First-principles data

* In2GaAlN4 (P3m1): GLLB-SC hole eff. mass (directional harmonic avg.) 0.451 m_e
* Cd2MnSeTe2 (Imm2), (001) biaxial strain, ε∥ = -3%, ε⊥ = 0: DFT-LDA (remark: doubtful: the gap is so narrow that the bands may be inverted) hole eff. mass (directional harmonic avg.) 0.125 m_e
* CuBiBr2I2 (P2/m), at 6 GPa: vdW-DF-C09 (remark: doubtful) hole eff. mass (directional harmonic avg.) 0.685 m_e
* Ba3HfTi2O9 (Amm2), under uniaxial strain of -1% in the [001] direction: rSCAN (remark: doubtful) hole eff. mass (directional harmonic avg.) 1.361 m_e
* ordered Cs0.75Rb0.25F (Cmmm): AM05 (remark: doubtful) hole eff. mass (directional harmonic avg.) 2.124 m_e
* SnGeSi2O8 (Pm), -1.5% biaxial strain in the (001) plane: DFT (PBEsol) hole eff. mass (directional harmonic avg.) 1.544 m_e, strain energy per atom 4.990 meV per atom, mean in-plane stress (negative in compression) -5.775 GPa
* ordered Hg0.25Zn0.75S (P3m1), shear strain of +2.25% between the [1-100] and [11-20] directions: r2SCAN meta-GGA hole eff. mass (directional harmonic avg.) 0.598 m_e, strain energy per atom 0.890 meV per atom, σ_shear 0.606 GPa
* PbAl2HfO6 (R32): DFT (PBEsol) hole eff. mass (directional harmonic avg.) 1.267 m_e
* LaB2O4Cl (P-1), P = 4 GPa: DFT (PBEsol) (remark: doubtful) hole eff. mass (directional harmonic avg.) 1.941 m_e
* tetragonal BaO2, under uniaxial strain of +3% in the [110] direction: DFT (PBEsol) (remark: doubtful) hole eff. mass (directional harmonic avg.) 2.845 m_e
* NaSnIBr2 (P4/mmm): DFT (PBE) (remark: doubtful: the gap is so narrow that the bands may be inverted) hole eff. mass (directional harmonic avg.) 0.039 m_e
* ordered Zr0.25Ti0.75O2 (Cmmm), shear strain of +1.5% between the [100] and [010] directions: DFT (PBE) hole eff. mass (directional harmonic avg.) 2.617 m_e
* InGa2AlAs4 (Cm), under uniaxial strain of +1.5% in the [001] direction: DFT (PBE) hole eff. mass (directional harmonic avg.) 0.094 m_e
* chalcopyrite LiInS2: SCAN hole eff. mass (directional harmonic avg.) 0.613 m_e
* InGa2AlO6 (Cm), P = 6 GPa: DFT (PBE) (remark: doubtful) hole eff. mass (directional harmonic avg.) 1.520 m_e
* ordered Si2.5Ge0.5N4 (Pm), under uniaxial strain of +1.2% in the [010] direction: DFT-LDA hole eff. mass (directional harmonic avg.) 1.002 m_e
* SrMgOS (R3m): DFT (PBE) hole eff. mass (directional harmonic avg.) 0.638 m_e
* NiCO3 (R-3c), +1% uniaxial strain along [11-20]: r2SCAN meta-GGA (remark: doubtful) hole eff. mass (directional harmonic avg.) 3.381 m_e
* W3MoSe8 (Imm2), -2.25% biaxial strain in the (010) plane, other dimensions held: GFN1-xTB (tight binding) (remark: doubtful) hole eff. mass (directional harmonic avg.) 0.936 m_e
* In3Al3P2As4 (Cm), under biaxial strain of -0.8% in the (010) plane: PBEsol+D3 hole eff. mass (directional harmonic avg.) 0.189 m_e
* RuO4 (C2/c), -0.75% biaxial strain in the (100) plane: r2SCAN meta-GGA (remark: doubtful) hole eff. mass (directional harmonic avg.) 2.413 m_e
* cubic diamond (C), under biaxial strain of -2% in the (001) plane: DFT (PBEsol) hole eff. mass (directional harmonic avg.) 0.331 m_e, strain energy per atom 17.40 meV per atom, mean in-plane stress (negative in compression) -25.25 GPa [expt.: unstrained C (diamond, Fd-3m): hole mass = 0.75 m_e (298 K)]
* Na2OsO4 (P-62m), under biaxial strain of -3.6% in the (0001) plane: GLLB-SC (remark: doubtful) hole eff. mass (directional harmonic avg.) 1.500 m_e
* InGaAl4N6 (P3m1), (11-20) biaxial strain, ε∥ = +2.4%, ε⊥ = 0: DFT (PBEsol) hole eff. mass (directional harmonic avg.) 0.701 m_e, strain energy per atom 17.13 meV per atom, mean in-plane stress (negative in compression) 9.755 GPa
* ScTaO4 (Cmc21): r2SCAN meta-GGA (remark: doubtful) hole eff. mass (directional harmonic avg.) 1.509 m_e
* NaInGeS4 (P63), at 8 GPa: DFT (PBE) (remark: doubtful) hole eff. mass (directional harmonic avg.) 1.199 m_e
* Ca2SnO4 (Pbam), at the lattice parameters of Ca2PbO4: SCAN (remark: doubtful) hole eff. mass (directional harmonic avg.) 2.062 m_e
* ZrI4 (P-43m), under biaxial strain of -2% in the (001) plane: rev-vdW-DF2 (remark: doubtful) hole eff. mass (directional harmonic avg.) 1.102 m_e
* rocksalt AgCl (Fm-3m), under biaxial strain of +0.8% in the (111) plane: DFT (PBE) (remark: doubtful) hole eff. mass (directional harmonic avg.) 0.729 m_e
* Sr2HfTiO6 (Amm2), (001) biaxial strain, ε∥ = -3%, ε⊥ = 0: DFT (PBE) (remark: doubtful) hole eff. mass (directional harmonic avg.) 1.264 m_e
* Mg2PbZn3Te6 (P3m1): DFT-LDA hole eff. mass (directional harmonic avg.) 0.468 m_e
* Rb4ZnHgCl8 (Pm), on the lattice of Cs4ZnHgCl8: r2SCAN+rVV10 (remark: doubtful) hole eff. mass (directional harmonic avg.) 1.467 m_e